First-principles data

Compound; Symmetry; Method; ΔE(VB1–VB2) [eV]
LiCaGaP2; C2/m; r2SCAN meta-GGA; 0.11
Ag3NaCs2F12; R-3, rhombohedral; r2SCAN meta-GGA; 0.03
BaLaSb2Se6; P21/c; r2SCAN+rVV10; 0.00
C12H8CdN2O3S2; P-1; r2SCAN+rVV10; 0.01